Computed values

When H transfer from adsorbed CH$_{4}$ to the Mo/Si-terminated tetragonal MoSi$_{2}$(110) surface to give CH$_{3}$* and H* is calculated with harmonic transition-state theory on r2SCAN+rVV10//rev-vdW-DF2 (remark: the same calculation in rev-vdW-DF2 missed its lab check on barriers), the lg(k$_{fwd}$/s⁻¹) at 200 °C is 2.3, the lg(k$_{fwd}$/s⁻¹) at 300 °C is 3.9, the lg(k$_{fwd}$/s⁻¹) at 400 °C is 5.1, the log₁₀(k_−1/s⁻¹), reverse step, per site with θ = 1 for each reacting adsorbate, T = 300 °C is 8.8 and the log10 of the reactive sticking probability at 300 °C is -7.4.